Calculated properties

formula	case	theory	remark	result	observed
TiO$_{2}$(110) (P4$_{2}$/mnm)/hexagonal CdS(11$\bar{2}$0)	-	r2SCAN+rVV10	-	work of separation (WoS) 0.28 J m-2; shortest distance across the interface 2.43 Å; interface dipole potential step ΔV -0.53 eV	-
CaO(100)/MgTa$_{2}$O$_{6}$(100)	-	r2SCAN+rVV10	-	work of separation (WoS) 0.40 J m-2; shortest distance across the interface 2.61 Å; interface dipole potential step ΔV -0.49 eV	-
CaGa$_{4}$O$_{7}$(20$\bar{1}$)/WSe$_{2}$(0001) junction	-	r2SCAN+rVV10 with HSE06 band edges	-	valence band offset E$_{v}$(CaGa$_{4}$O$_{7}$) − E$_{v}$(WSe$_{2}$) -1.84 eV; conduction band offset E$_{c}$(CaGa$_{4}$O$_{7}$) − E$_{c}$(WSe$_{2}$) 1.23 eV	-
Pnma CaTiO3(001) on P42/mnm MgF2(100)	-	r2SCAN+rVV10	-	work of separation (WoS) 1.64 J m-2; shortest distance across the interface 2.00 Å; interface dipole potential step ΔV -1.91 eV	-
Nb$_{4}$AlC$_{3}$(0001)/Ca(100)	-	r2SCAN+rVV10	-	work of separation (WoS) 1.90 J m-2; shortest distance across the interface 3.19 Å; contact potential difference Φ(Nb$_{4}$AlC$_{3}$) − Φ(Ca) 1.73 eV	-
Ba$_{2}$ZrS$_{4}$(001)/CdZnTe$_{2}$(100) [zincblende (110)]	-	r2SCAN+rVV10	-	work of separation (WoS) 0.35 J m-2; shortest distance across the interface 2.56 Å; interface dipole potential step ΔV -1.57 eV	-
amorphous Nb2O5 on monolayer MoSe2	-	r2SCAN with hybrid band edges	a learned potential made the glass; this method failed its lab check	conduction band offset E$_{c}$(Nb$_{2}$O$_{5}$) − E$_{c}$(MoSe$_{2}$) -0.175 eV; valence band offset E$_{v}$(MoSe$_{2}$) − E$_{v}$(Nb$_{2}$O$_{5}$) 3.644 eV	-
MgCu$_{2}$ contact on ZnO(0001)	-	r2SCAN with HSE06 band edges	this method failed its lab check	n-type barrier height -0.85 eV; p-type barrier height 3.35 eV	-
HfNi gate electrode on a-HfO$_{2}$	-	r2SCAN with HSE06 band edges	a learned potential made the glass; doubtful	p-type barrier height 4.382 eV	-
substitutional Bi on the Si site at the C49-TiSi$_{2}$(021)/Si(110) interface	incorporated dose: 1.19x10^14 at/cm2	DFT-HSE06	an idealized interface; the same calculation in r2SCAN failed its lab check	n-type Schottky barrier height 0.42 eV; hole Schottky barrier height 0.73 eV	-
Zr on amorphous SiO2	-	DFT-r2SCAN	a learned potential made the glass	effective gate work function φ$_{m}$,eff 3.690 eV; Φ$_{m}$,vac (separated metal slab) 3.428 eV; unrelaxed work of adhesion 2.967 J m-2	-
GaS on SnSe2	-	r2SCAN+rVV10 with HSE06 band edges	-	conduction band offset E$_{c}$(GaS) − E$_{c}$(SnSe$_{2}$) 1.522 eV	-
Os contact on CdS(0001)	-	r2SCAN with HSE06 band edges	this method failed a lab check: a barrier's change between two contacts on one III–V crystal; this method failed a lab check: a barrier's change between two nitrides or other such compounds on Si or Ge	n-type barrier height -0.68 eV; p-type barrier height 2.84 eV	Os on CdS: Schottky barrier for electrons 0.53 eV (300 K, n-type; average where reported values spread)
Fe(110) coating on Sr$_{2}$TiO$_{4}$(001) (K2NiF4 structure)	-	r2SCAN+rVV10	the interface didn't stay intact; this method failed a lab check: a work of adhesion's change between two substrates	interfacial cleavage energy 1.20 J m-2; work of adhesion (lesser of the work of separation and twice the metal surface energy) 1.20 J m-2; angle of contact 125 °	-
Ru(0001) on MgF2(100) (rutile structure)	-	r2SCAN+rVV10	-	equilibrium interfacial distance d$_{0}$ 2.37 Å	-
BaMg$_{2}$As$_{2}$(0001)/LaYO$_{3}$(110) junction	-	r2SCAN+rVV10 with HSE06 band edges	-	valence band offset E$_{v}$(BaMg$_{2}$As$_{2}$) − E$_{v}$(LaYO$_{3}$) 2.50 eV; conduction band offset E$_{c}$(BaMg$_{2}$As$_{2}$) − E$_{c}$(LaYO$_{3}$) -2.28 eV	-
V$_{2}$B$_{3}$ contact on N-terminated diamond(110)	-	DFT-r2SCAN	-	interface energy 6.13 J m-2	-
Fm-3m Ca(111) on I-42d CdSiAs2(110)	-	r2SCAN+rVV10	-	shortest distance across the interface 2.77 Å; interface dipole potential step ΔV -1.21 eV	-
barium titanate (110) [P4mm]/PrCuS2(110) [P21/c] heterojunction	-	r2SCAN+rVV10 with HSE06 band edges	4f levels left out	valence band offset E$_{v}$(BaTiO$_{3}$) − E$_{v}$(PrCuS$_{2}$) -2.97 eV; conduction band offset E$_{c}$(BaTiO$_{3}$) − E$_{c}$(PrCuS$_{2}$) -1.74 eV	-
cubic ZrO$_{2}$(110)/HfS$_{3}$(001)	-	r2SCAN+rVV10	-	work of separation (WoS) 0.60 J m-2; shortest distance across the interface 2.92 Å; interface dipole potential step ΔV 0.62 eV	-
Fdd2 PdF4(110) on I-42d ZnSnP2(101)	-	r2SCAN+rVV10 with HSE06 band edges	-	valence band offset E$_{v}$(PdF$_{4}$) − E$_{v}$(ZnSnP$_{2}$) -1.93 eV; conduction band offset E$_{c}$(PdF$_{4}$) − E$_{c}$(ZnSnP$_{2}$) -0.69 eV	-
KNbO3/AgTaO3 on SrTiO3(001)	-	a dielectric-dependent hybrid + spin-orbit coupling	-	valence band offset E$_{v}$(KNbO$_{3}$) − E$_{v}$(AgTaO$_{3}$) -0.570 eV; calculated band gap of KNbO$_{3}$ 2.983 eV; calculated band gap of AgTaO$_{3}$ 3.285 eV	-
a-Y$_{0.7}$Hf$_{0.3}$O$_{1.41}$N$_{0.16}$ on 4H-SiC	-	dielectric-dependent PBE0	a learned potential made the glass	calculated insulator bandgap E$_{g}$ 5.026 eV	-
Pnma TiSi(001) on F-43m ZnSe(110)	-	r2SCAN+rVV10	this method failed a lab check: work of separation	work of separation (WoS) 0.91 J m-2	-